DFT results

formula	case	theory	remark	shortest F-Zn bond length between adsorbate and surface [Å]	shortest Mo-O bond length between adsorbate and surface [Å]	largest Δd(Mo-F) on adsorption [Å]
MoF6 adsorbed on bare wurtzite ZnO(10-10)	coverage 0.75 per nm², intact	r2SCAN+rVV10	at best metastable, as a reacted form is lower in r2SCAN+rVV10; a bond of the surface opens	2.04	1.80	0.234